Calculated properties

In2AlAs2Sb (space group I-4m2), S substituting for As, 1 in 10 by SG4 (remark: doubtful) → substitution energy -0.21 eV
AlNi2Ti2 (space group P4/mbm), Co_Ni, 1 in 12 by PET-OMat-S (machine-learned potential) → substitution energy 0.15 eV
silver bismuth ditelluride (AgBiTe2) (space group R-3m), I_Te, 1 in 14 by r2SCAN+D3(BJ) (remark: doubtful: it includes the strain energy of another functional's geometry) → substitution energy -0.15 eV
Mg9Si5 (space group P63/m), Mn_Si (site 3 of 3), 1 in 10 by DFT (LDA) (remark: doubtful: it includes the strain energy of another functional's geometry) → substitution energy 3.08 eV
fluorite-type platinum dialuminide (space group Fm-3m), Sb_Al, 1 in 16 by DFT-PBEsol → substitution energy 0.91 eV
CoCaSi (space group P4/nmm), Mn_Co, 1 in 8 by DFT-r2SCAN → substitution energy 0.89 eV
AuHf3N (space group R-3m), C_N, 1 in 7 by N12 (remark: doubtful: it includes the strain energy of another functional's geometry) → substitution energy 1.43 eV
Nb3Au2 (space group I4/mmm), Mn substituting for Au, 1 in 10 by DFT-HSE06 (remark: doubtful: it includes the strain energy of another functional's geometry) → substitution energy 0.77 eV
In3Sc2YN6 (space group Pmmm), O_N (next to 2 In and 4 Sc), 1 in 12 by r2SCAN+D3(BJ) → substitution energy -2.44 eV
ZrTi4Pt3Si8 (space group Pm), Co substituting for Pt (site 2 of 3), 1 in 6 by PET-OMat-S (machine-learned potential) → substitution energy 0.28 eV
Zn3Ag2Au6 (space group C2/m), Hg_Ag, 1 in 6 by DFT-HSE06 → substitution energy 0.26 eV
TaPtCuZn (space group F-43m), Ni substituting for Pt, 1 in 8 by BEEF-vdW (remark: doubtful: it includes the strain energy of another functional's geometry) → substitution energy 0.83 eV